compound  space group  functional  result
ordered In0.5Al0.5Se  P-1, No. 2  r2SCAN+rVV10  effective mass m_n* for electrons 16° away from [110] 0.17 m₀; m_e* (9° from c*) 0.34 m₀; electron mass 16° off the a-axis 1.6 m₀
Ag8 Se6 Ti1  Pmn21, No. 31  r2SCAN meta-GGA  electron effective mass along b 0.27 m₀; electron effective mass along [100] 0.28 m₀; electron effective mass along the c axis 0.29 m₀